First-principles data

reaction Ir(C2H4)2(acac)* → Ir(CH3C(O)CC(CH3)O)(C2H4)2* + H* on Ir(111) precovered with 15.5 Zn per nm², 1.61 nm² cell, acac: acetylacetonate by rev-vdW-DF2 (remark: the barrier may be far too high, as the path may not begin at the reactant's lowest pose) => transition-state C–H bond length for the bond being broken 1.77 Å, imaginary frequency of the transition state (magnitude, rigid slab) 763 cm-1, total net Bader charge of the adsorbed species in the TS geometry -1.30 e, change in forward activation energy on including zero-point energy -0.26 eV
reaction Rh(EtCp)(chd)* + O* → Rh(cyclo[CH2CHCHCHCHCH])(EtCp)* + OH* on Rh(111) precovered with 7.6 O per nm², 1.57 nm² cell, chd: 1,3-cyclohexadiene by rev-vdW-DF2 (remark: the layer has a lower arrangement that the search missed; the search may have missed a lower arrangement of the layer) => transition-state C–H bond length for the bond being broken 1.34 Å, length of the forming H-O bond in the transition state 1.25 Å, imaginary frequency of the transition state (magnitude, rigid slab) 1251 cm-1, total net Bader charge of the adsorbed species in the TS geometry 0.09 e, change in forward activation energy on including zero-point energy -0.15 eV